First-principles data

| Compound | Symmetry | Method | Average volume per atom [Å³ per atom] |
|---|---|---|---|
| hexagonal Ti₄GaAlN₂ | No. 187 | r2SCAN meta-GGA | 13 |
| hexagonal Ta₂Nb₂VN₅ | No. 187 | PET-OMat-S (machine-learned potential) | 11 |